Crystal, Space group, Case, Method, Remark, Result
triclinic tin platinum sulfide (SnPt4S10), No. 2, -, B3LYP, -, theoretical largest gap near EF 2.016 eV; theoretical occupied-unoccupied gap 2.016 eV
monoclinic tungsten arsenide (WAs2), No. 12, "point defect Bi_As (8-fold site), 1 in 24", r2SCAN+SOC, -, density of electronic states g(E) within roughly 0.4 eV on either side of the Fermi level 0.385 states/eV per atom
NbAl8, C2/m, middle pair, CHGNet 0.3.0 (machine-learned potential), "doubtful: the cell, or its vacuum, may be too small for this result", E_int of the pair (< 0 for attraction) 0.343 eV
ZrSnTe4, Cmc21, "sheet, 2 layers", MS-B86bl, -, CBM depth below vacuum 3.98 eV
monoclinic Ta5Mo intermetallic, No. 12, "(1 0 0) surface, 19.6 Å film", DFT (PBEsol), -, surface formation energy 2.86 J/m²
VGaO3, Cmcm, "(110) surface, 9.0 Å film", hybrid DFT (HSE06), not the ground state; doubtful: the cell's symmetry or starting geometry may have kept it from a lower structure, magnetization M 0.27 μB/atom
LiLuS2, R-3m, "neutral Li vacancy, 28-atom cell", DFT (r2SCAN), -, average nearest-neighbor outward relaxation at the defect site 0.054 Å; maximum host-atom displacement 0.058 Å
monoclinic lanthanum yttrium indium telluride (La2YIn3Te6), No. 12, "(0 1 0) surface, 6.7 Å film", hybrid DFT (HSE06), -, "theoretical direct gap Eg,dir 0.969 eV"
triclinic CdGe2O5, No. 2, -, hybrid DFT (HSE06), -, "theoretical direct gap Eg,dir 3.751 eV"
BaH4O3, Pmc21, "neutral O vacancy (4-fold site), 32-atom cell, from the pure elements", DFT (r2SCAN), -, defect formation enthalpy ΔHf 3.75 eV
trigonal tungsten molybdenum telluride (W2MoTe6), No. 156, -, hybrid DFT (HSE06), -, theoretical largest gap near EF 1.225 eV; theoretical occupied-unoccupied gap 1.225 eV
triclinic titanium aluminum vanadium carbide (TiAlV2C4), No. 2, "point defect v_Al^×, 32-atom cell", r2SCAN+rVV10, -, density of electronic states g(E) within roughly 0.4 eV on either side of the Fermi level 0.279 states/eV per atom